First-principles data

Crystal  Space group  System  Method  Remark  ΔEB(O 1s) relative to the same site in the perfect lattice [eV]  O 1s core-level binding energy shift relative to the average over O sites in the perfect crystal [eV]  O 1s BE shift due to initial-state effects, relative to the same lattice site in the pristine bulk [eV]  Final-state term of the O 1s CLS (referenced to the equivalent site in the defect-free bulk) [eV]
InGaZnO4 (indium gallium zinc oxide)  P2/m, monoclinic  In-site W, Ga and Zn ordered in rows, charge +3, on the In site with 6 O at 2.15 to 2.21 Å, atom: O with 1 W at 1.87 Å, 1 Zn at 2.15 Å and 2 In at 2.30 to 2.48 Å, 1.9 Å from the defect  r2SCAN ΔSCF  such values missed their lab check  1.59  1.36  1.82  -0.23